compound & space group & case & method & remark & quadrupole interaction constant eQV_zz/h for zirconium-91 [MHz] & Voronoi atomic spin population ρ [electrons] \\
\hline
monoclinic ZrO$_{2}$ & - & Ca$_{\mathrm{Zr}}$, charge -1, spin 1/2, about C1 symmetry, nucleus: Zr with 7 O at 2.03 to 2.31 Å, 4.55 Å from the atom with the most spin & r2SCAN on HSE06 geometries & this charge is never the stable one & -24.4 & -0.001 \\
ordered Hf$_{0.5}$Zr$_{0.5}$O$_{2}$ & Pc & V$_{\mathrm{Zr}}$-W$_{\mathrm{Hf}}$ associate, polar orthorhombic phase, Hf and Zr in alternate (001) planes, charge -1, spin 1/2, about C1 symmetry, nucleus: Zr with 7 O at 2.00 to 2.29 Å, 2.13 Å from the atom with the most spin & r2SCAN on HSE06 geometries & this charge is never the stable one & 31.6 & -0.013 \\